Calculated properties

formula	space group	case	method	remark	result
BaSrPd2P2	P-3m1	-	WC	doubtful: it includes the strain energy of another functional's geometry	formation energy per atom -1.1 eV atom⁻¹
ScZrRuCo	F-43m	-	LDA	-	electronic density of states near the Fermi level (within about 0.2 eV) 0.531 states/eV per atom; average Fermi velocity 3.523 10⁵ m/s
Mg4Pd2GaAl	P-6m2	-	BEEF-vdW	-	electronic density of states near the Fermi level (within about 0.2 eV) 0.317 states/eV per atom
MgCN2	R-3m	-	r2SCAN	-	average volume per atom 11 Å^3/atom
AcLaS4	Cm	(010) surface, 10.3 Å film	PBEsol	-	electron affinity χ 2.9 eV
InGa3N4	I-42m	(100) surface, 6.9 Å film	MACE-MPA-0 (machine-learned potential)	-	surface formation energy 2.0 J m⁻²
MnFe2Co9	P4/mmm	-	MEAM (force field)	-	bulk modulus B0 207 GPa
Nb3WMo4	P4/mmm	Ti replacing W, 1 in 4	r2SCAN	doubtful	energy of substitution -0.2 eV
NaLi2CrO4(100)	I-42m	12.5 Å film	WC	-	E_vac − EF 4.0 eV
Ag3BiTe4	C2/m	neutral Bi on the Ag site (site 2 of 2), 24-atom cell	r2SCAN	-	mean outward relaxation of the nearest neighbours around the defect 0.098 Å; maximum displacement of a host atom from its unrelaxed position 0.380 Å
Y2Sc4As3Te3	P-1	-	PBEsol	-	computed energy band gap 0.0 eV
Sc3ZnO	P6_3/m	F replacing O, 1 in 6	HSEsol	-	electronic density of states near the Fermi level (within about 0.4 eV) 0.727 states/eV per atom
InAl2GaAs2Sb2	Cm	-	PET-OMat-S (machine-learned potential)	-	bulk modulus B0 50 GPa
Hf3ZrPd2	P4mm	(110) surface, 6.9 Å film	PET-OMAD-S (machine-learned potential)	-	surface formation energy 1.8 J m⁻²
Cu3Sn	-	(001)-oriented film, about 10 Å thick, with Ti for the outermost Sn	r2SCAN	-	computed energy band gap 0.0 eV
Sc2MnPd9	P4/mmm	Lu replacing Sc, 1 in 4	r²SCAN+rVV10	-	energy of substitution -0.1 eV